DFT results

CdZn2Sn3N6 [Pc] was studied in the study of doping limits (r2SCAN+rVV10, against HSE06's band edges), where its E_C − E_F at the n-type doping limit equals -1.48 eV and its E_F − E_V at the p-type doping limit equals 1.44 eV.
Cd2HgTe2Se [No. 36] was studied in the study of doping limits (r2SCAN+rVV10, against HSE06's band edges), where its E_C − E_F at the n-type doping limit equals -0.32 eV, its E_F − E_V at the p-type doping limit equals -0.22 eV and its minimum of the electron and hole doping limits equals -0.32 eV.
Ta16Ca8O31 [No. 6] was studied in the study of doping limits (r2SCAN, against HSE06's band edges), where its E_C − E_F at the n-type doping limit equals 1.50 eV and its E_F − E_V at the p-type doping limit equals -1.15 eV.
In4GaAs5 [P21] was studied in the study of doping limits (r2SCAN, against HSE06's band edges), where its E_C − E_F at the n-type doping limit equals -1.04 eV and its E_F − E_V at the p-type doping limit equals -0.68 eV.